Simulation summary

carbon (space group #227), sheared along [100] on (001), cell otherwise free to relax; r²SCAN; ΔV/V0 at shear strain γ = 21%: 4.0 %; ΔV/V0 at shear strain γ = 24.5%: 5.5 %; ΔV/V0 at shear strain γ = 28%: 7.3 %
amorphous SiO2 with 4.1 OH/nm², 2,2,6,6-tetramethyl-3,5-heptanedione (enol) adsorbed, in-plane cell area 1.45 nm², pressure of the gas 10 Pa; transition-state theory on rev-vdW-DF2//r2SCAN+rVV10 (remark: not checked against measurements; one patch of a glass that a learned potential made; the slab has a lower form); log₁₀ of the equilibrium fractional surface coverage of the undissociated molecule at 250 °C, reactions excluded: -4.3
the first transition state in the aqueous cleavage of the Si-N bond of Si(NH2)3-NH2 (a cluster model of silicon nitride) by HF, 3 further explicit waters, etchant at 1 mol/L, associative path; at this point: Si-F forms; B3LYP-D4/C-PCM; silicon–nitrogen separation along the bond to the leaving group: 1.872 angstrom; imaginary frequency magnitude: 156 1/cm; silicon–fluorine separation along the forming bond: 2.308 angstrom; entering group–reaction centre–leaving group angle: 74 deg
adsorption structure of H2S on bare, non-hydroxylated m-HfO2(001), coverage 0.95 per nm², reacted: split into SH (on Hf) and H (on O), 1 S-H bond opened; RPBE-D3//r2SCAN+rVV10 (remark: not checked against measurements; the surface is metastable, as it has a lower form; other products may be lower); energy of reactive adsorption from the gas phase, negative for exothermic adsorption: -1.86 eV